fluorinated m-HfO2(-111) slab with 18.3 F atoms per nm² of surface, O atom (bonded to H and C; donating an H bond to F) of intact adsorbed EtCOOH, coverage 0.76 per nm²
functional: PBEsol ΔSCF on r²SCAN+rVV10 geometries
remark: its lab check passed, but had no case like this; the surface is metastable, as it has a lower form; a bond of the surface opens
EB(O 1s) (adsorbate-free surface E_vac = 0, calibrated to one experimental line): 540.32 eV
O 1s relative binding energy (substrate line set to zero): 2.49 eV